Simulation summary

| Compound | System | Method | Remark | Stable charge state at the a-ZrO2 VBM [e] | q at E_F = E_CBM of amorphous ZrO2 [e] |
|---|---|---|---|---|---|
| oxygen interstitial close to the amorphous ZrO2/amorphous Al2O3 interface | charge-dependent bonding (+2: 2 Al + 1 O, -2: 4 Al), 4.9 Å within a-Al2O3 from interface 1 | HISS | one site in one model; shallow levels aren't counted; includes a wider rearrangement of the stack | 2 | -2 |